r2SCAN-D4/SMD//B3LYP-D4 predicts that the aqueous cleavage of the Si-O bond of Si(CH2Cl)(OH)2-OSiH3 (a cluster model of a low-k film or a silane's monolayer) by HF (3 further explicit waters, etchant at 1 mol/L, associative path) (remark: this method missed its lab check) has a Gibbs free energy barrier at 25 °C (largest rise from the reactants or any preceding minimum) of 46.4 kJ mol⁻¹ and a log10 of the Eyring rate constant per bond (s⁻¹) at 25 °C and 1 M etchant of 4.7.

r2SCAN-D4//ωB97X-D3(BJ) gives electron-impact cracking of GeCl(OH)₂ gas to Ge(OH)₂⁺ + Cl + 2e⁻ (remark: not checked against measurements) a reaction threshold energy from thermochemistry at 0 K of 11.59 eV.

r2SCAN meta-GGA gives vacancy-mediated In diffusion in TiAl₃ [I4/mmm, #139] (substitutional on the Al site, paired with an Al vacancy, chemical potentials limited by the elemental phases or spontaneous vacancy formation, competing compounds neglected) (remark: this method missed its lab check; an upper bound; diffusion in real samples may be far faster) an E_a for diffusion, equilibrium c_v, Ti-rich of 2.75 eV and an E_a for diffusion, equilibrium c_v, Al-rich of 3.33 eV.

r2SCAN+rVV10 predicts that an unsupported (-101) nanosheet comprising 8 cationic layers of m-HfO₂ (P21/c) (35 Å² surface cell, 3 O swapped for NH on each of the top and bottom faces) (remark: not checked against measurements) has a cation-plane spacing d(1–2), numbered from the outermost plane, mean of top and bottom of 1.559 Å, a cation-plane spacing d(2–3), numbered from the outermost plane, mean of top and bottom of 2.011 Å, a cation-plane spacing d(3–4), numbered from the outermost plane, mean of top and bottom of 2.002 Å and a cation-plane spacing d(4–5), numbered from the outermost plane, mean of top and bottom of 1.986 Å.